Calculated properties

## Ga2Al4FeSc2 (#139), fixed Sc2FeAl4Si2 cell
DFT (r2SCAN) results
⟨dNN⟩: 2.549 Å
⟨d⟩ from the Ga site to its 9 NNs: 2.775 Å

## PbSiCSn (#25), fixed GeSiCSn cell
DFT (r2SCAN) results
⟨dNN⟩: 2.208 Å
⟨d⟩ from the Pb site to its 4 NNs: 2.514 Å

## Co2Ni3 (#65), fixed Rh3Co2 cell
DFT (PBEsol) results
⟨dNN⟩: 2.451 Å
Ni-site bond distance averaged over the first neighbor shell: 2.647 Å

## PtRhMo4 (#216)
DFT (r2SCAN) results
⟨dNN⟩: 2.701 Å
lattice parameter a: 7.230 Å
⟨d⟩ from the Mo site to its 6 NNs: 2.556 Å

## Pd3NbGe2 (#194), fixed NbNi3Ge2 cell
DFT (r2SCAN) results
⟨dNN⟩: 2.434 Å
Pd-site bond distance averaged over the first neighbor shell: 2.645 Å

## Pb4Fe3 (#12), fixed Fe3Sn4 cell
DFT (r2SCAN) results
⟨dNN⟩: 2.611 Å
⟨d⟩ from the Pb site to its 5 NNs: 2.738 Å

## ZnV2O6 (C2/m), on the lattice of CdV2O6
DFT (PBEsol) results
⟨dNN⟩: 1.767 Å
⟨d⟩ from the Zn site to its 6 NNs: 2.159 Å

## MoTiNb2 (#123), fixed Nb2WMo cell
DFT (r2SCAN) results
⟨dNN⟩: 2.773 Å
⟨d⟩ from the Ti site to its 8 NNs: 2.833 Å

## SnPb5S5Se (#6), uniaxial strain ∥ [100]: +2%, transverse dimensions constant
hybrid DFT (HSE06) results
⟨dNN⟩: 2.804 Å
shortest bond length from Se to its first coordination sphere: 2.945 Å
longest Se–X distance (X = first-shell neighbor): 3.241 Å

## PtFeHfSi2 (#119), fixed HfFeNiSi2 cell
DFT (PBEsol) results
⟨dNN⟩: 2.350 Å
⟨d⟩ from the Pt site to its 4 NNs: 2.264 Å

## Fe2Sr2NaN3 (#15), uniaxial strain ∥ [100]: -4.5%, transverse dimensions constant
DFT (r2SCAN) results
⟨dNN⟩: 2.103 Å
shortest bond length from Fe to its first coordination sphere: 1.854 Å
longest Fe–X distance (X = first-shell neighbor): 1.917 Å

## Ni5Mn4 (#139), (001) plane strained biaxially by +3%, remaining dimensions unchanged
DFT (PBEsol) results
remark: not the ground state
⟨dNN⟩: 2.493 Å
shortest bond length from Ni to its first coordination sphere: 2.477 Å
longest Ni–X distance (X = first-shell neighbor): 2.582 Å